Lu2Cu2S5 (space group P42/m), on the lattice of La2Cu2S5; HSEsol; calculated band gap Eg 0.00 eV
InAl (space group Pmmn); HSE06; calculated band gap Eg 0.00 eV
NbNaO3 (space group P4mm), [001]–[110] shear strain: +5.4%; RS-DDH; calculated band gap Eg 3.78 eV; vs measured: unstrained NbNaO3 (Pbcm): band gap = 3.48 eV
HfSSe (space group P6_3mc); DD-RSH-CAM; calculated band gap Eg 1.46 eV